P(NH2) + H3Si–SiH3 insertion reaction; MP2 (Psi4); insertion barrier 8.47 kJ/mol; reaction energy -231.81 kJ/mol; singlet-triplet gap of the attacker -13.29 kJ/mol
the insertion of SiHCl into H3Si-NH2; CCSD(T) (PySCF, jul-cc-pV(D+d)Z); binding energy of the complex 81.95 kJ/mol
As_Si in the film at the a-Ti0.50Si0.50/Si interface (sample 6, site 1, neighbors: 2 Ti, 4 Si); r2SCAN (our DFT code, on VASP's structure, cutoff ev: 600); segregation energy from the bulk -0.51 eV; shift of the electron barrier -0.130 eV
Ga-on-Ge substitutional defect in the amorphous Ti0.50(Si,Ge)0.50 overlayer on Si0.5Ge0.5 (contact sample 3, site 13, neighbouring atoms: 8 Ti and 1 Si); r²SCAN; volume added by the dopant 0.391 Å³; energy left once the dopant is taken out 0.00083 eV; volume change left once the dopant is taken out, in size 0.083 Å³
Σ17(530) copper grain boundary; r2SCAN (VASP, on a learned potential's structure, cutoff ev: 450, mesh ang: 32); boundary energy 0.958 J/m²
a Σ7(123) grain boundary in Mo with its roomy atom taken out, in a 2-fold cell; r2SCAN (our DFT code, on a learned potential's structure, cutoff ev: 550, mesh ang: 36); specific resistance 0.857 fΩ m²
Σ = 3 (112) boundary in tungsten with Si_W at the site of large free volume; r2SCAN (our DFT code, on a learned potential's structure, grain ang: 16, mesh ang: 40, relaxed ang: 10); segregation energy per defect -0.37 eV; boundary energy 0.37 J/m²
amorphous Ti0.50(Si,Ge)0.50 contact to Si0.5Ge0.5 (sample 11) with one Ge atom in the film (site 3, coordinated to 1 Ti and 3 Ge) replaced by Sb; HSE06 + SOC; segregation energy from the bulk -1.42 eV; shift of the electron barrier -0.101 eV
sample 2 of the a-Ti0.33(Si,Ge)0.67/Si0.5Ge0.5 contact stack with B in place of Si in the amorphous layer (site 2, coordination shell of 2 Ti, 1 Ge and 2 Si); r²SCAN; volume added by the dopant -8.53 Å³; energy left once the dopant is taken out -0.00084 eV; volume change left once the dopant is taken out, in size 0.099 Å³
atomic oxygen on a Re monolayer on Ir/Re(0001); the mean of r2SCAN and BEEF-vdW; O adsorption energy at 1/4 ML -3.57 eV; change in work function at 1/4 ML -0.10 eV; energy of swapping the top two layers under oxygen 0.57 eV/atom
Ga-on-Si defect in atomic layer 3 (site 4, next to 4 Si atoms) of the Si/amorphous Ti0.33Si0.67 junction, sample 2; r²SCAN; volume added by the dopant -2.25 Å³; energy left once the dopant is taken out -9e-05 eV; volume change left once the dopant is taken out, in size 0.40 Å³
atomic oxygen on the Ti(0001) surface following a 300 L O2 exposure at 600 K; BEEF-vdW (VASP); adsorption energy of the last O atoms -4.21 eV; mean O adsorption energy -5.20 eV